- ZrWCoSi2 (space group I-4m2), +3% biaxial strain in the (001) plane: DFT-r2SCAN net spin moment 0.44 Bohr magnetons per atom
- CuSrCl₄ (space group I4/mcm): DFT (LDA) net spin moment 0.00 Bohr magnetons per atom
- La2CoPt3Ge4 (space group P-4m2), spins ferromagnetic: optB86b-vdW net spin moment 0.11 Bohr magnetons per atom
- Zn₂MnBa₂As₂O₂ (space group I4/mmm), alternating spin-up and spin-down (001) planes: DFT-PBEsol net spin moment 0.00 Bohr magnetons per atom
- GaFe₅ (space group P3̄m1): SCAN net spin moment 2.15 Bohr magnetons per atom
- CoCu₂Sc (space group P4/mmm), in the unit cell of ScIr₂Co: vdW-DF2 net spin moment 0.00 Bohr magnetons per atom
- Co₂Fe₄Ti₇ (space group C2/m), under 12 GPa: BEEF-vdW net spin moment 0.16 Bohr magnetons per atom
- RuCo₃ (space group P6̄m2): WC net spin moment 1.00 Bohr magnetons per atom
- MoNbBa₂O₆ (space group Fm3̄m): DFT-r2SCAN (remark: not the ground state) net spin moment 0.29 Bohr magnetons per atom
- RuMnP (space group P6̄2m): DFT-r2SCAN (remark: not the ground state) net spin moment 1.35 Bohr magnetons per atom
- MnCaO₃ (space group Cmcm): B3LYP net spin moment 0.60 Bohr magnetons per atom
- MoFe4Au (space group F-43m), -2% biaxial strain in the (001) plane: DFT-PBEsol (remark: doubtful) net spin moment 1.00 Bohr magnetons per atom
- NiPd3 (space group Cmmm), on the lattice of PtPd3: WC net spin moment 0.41 Bohr magnetons per atom
- Cu₂Ni₃Ag (space group P3̄m1), in the unit cell of CoNi₃Cu₂: MVS net spin moment 0.26 Bohr magnetons per atom
- NiVLu₂O₆ (space group R3̄): DFT-PBEsol (remark: doubtful) net spin moment 0.10 Bohr magnetons per atom
- CrBaF₆ (space group R3̄m), alternating spin-up and spin-down (0001) planes: DFT-PBEsol net spin moment 0.00 Bohr magnetons per atom